Within ωB97M-V//r2SCAN+rVV10, the reaction O-H* + HfCp(NMe2)3 → O-Hf(C5H5)(NMe2)2* + HNMe2 (HfCp(NMe2)3 = (cyclopentadienyl)tris(dimethylamido)hafnium) at a full inhibitor layer of methanesulfonic acid (bound by MeSO3H + OH* → CH3SO3* + H2O; 4.2 per nm²) on amorphous HfO$_2$ film surface with an areal OH density of 6.7/nm² (1.19 nm² cell) (remark: not checked against measurements; a higher saddle may lie on the way; an unconfirmed saddle; one patch of a glass that a learned potential made) is found to have an apparent activation energy relative to the separated reactants of 1.66 eV, an E$_{TS}$ − E$_{IS}$, with the adsorbed state as initial state (IS) of 2.55 eV and an inhibitor-induced shift in transition-state energy (inhibited minus uninhibited surface, each at its best site) of 3.47 eV.

The reaction O-Sn(NMe2)3* + OH → O-Sn(NMe2)2(NMeCH2)* + H2O (hydrogen abstraction by a radical; following O-H* + Sn(NMe2)4 → O-Sn(NMe2)3* + HNMe2; the grafted Sn is bonded to one O of the surface) on hydroxylated (101) surface of α-cristobalite SiO$_2$, 4.9 OH nm⁻², all single silanols (1.63 nm² cell) was studied in RPBE//r2SCAN+rVV10 (remark: not checked against measurements; depends on whether the radical takes a hydrogen bond), where its TS energy vs. separated reactants equals -1.01 eV and its energy barrier of the reverse surface reaction, from adsorbed products equals 0.34 eV.

The reaction P-O + HCl → P-Cl + H-O of one molecule with one P-O bond in phosphosilicate glass with one P to eight Si (modelled as Si32P4O74) (lowest found in a search over such bonds) was studied in r2SCAN on r2SCAN+rVV10 geometries (remark: barely checked against measurements; the glass is a bond-switching model; probably about 0.2 eV too low, to judge by coupled cluster on molecules; a higher saddle may lie on the way), where its barrier height ΔE‡ relative to the infinitely separated molecule and glass equals 1.52 eV.

The reaction [C4H12NSi]H* + Hf(NMe2)4 → [C4H12NSi]Hf(NMe2)3* + HNMe2 (Hf(NMe2)4 = tetrakis(dimethylamido)hafnium) at a full inhibitor layer of bis(dimethylamino)dimethylsilane (bound by SiMe2(NMe2)2 + 2 H* → SiC4H13N* + C2H7N; 2.0 per nm²) on amorphous WO$_3$ slab with a surface OH density of 4.1 per nm², modeling the native oxide on tungsten (1.46 nm² cell) was studied in rev-vdW-DF2//r2SCAN+rVV10 (remark: not checked against measurements; a structure isn't fully relaxed; from a constrained structure, not a true saddle; one patch of a glass that a learned potential made; other bonds change too; the reference layer relaxed to a lower form), where its apparent activation energy relative to the separated reactants equals 0.69 eV.